DFT results

K4RbCsTe2H2 (I4/mmm) by PET-MAD-S 1.6 (machine-learned potential) (remark: doubtful: the cell and its end members may not have kept one structure) → ΔE_mix vs. P4/mmm RbK2TeH and P4/mmm CsK2TeH -0.463 meV/atom